intermetallic Ni$_2$PtAg$_3$Bi$_6$ in R$\bar{3}$, No. 148, (0001) plane strained biaxially by +1% | hybrid DFT (HSE06) | computed band gap 0.00 eV
LaCaAsS in R3m, No. 160 | DFT (PBEsol) | computed band gap 0.47 eV
BaCdBiH in P3m1, on the lattice of BaMgBiH | DD-RSH-CAM | computed band gap 0.98 eV
ordered Ga$_{0.5}$Al$_{0.5}$Bi in R3m, No. 160 | PBEsol+D3 | computed band gap 0.00 eV
trilithium phosphate (Li$_3$PO$_4$) in P$\bar{4}$3m, No. 215 | DD-r2SCANH | computed band gap 10.44 eV [observed: Li3PO4 (γ, Pnma): band gap = 8.0 eV (single crystal)]
Pt$_3$Ti$_3$GeSi$_2$ in Imm2, No. 44 | AM05 | computed band gap 0.87 eV
AgAlTe2 in I-42d | optB88-vdW | computed band gap 1.09 eV [observed: band gap = 2.27 eV (chalcopyrite, direct)]
ordered FeSi$_{0.75}$Ge$_{0.25}$ in Im$\bar{3}$m, No. 229 | hybrid DFT (HSE06) | computed band gap 0.00 eV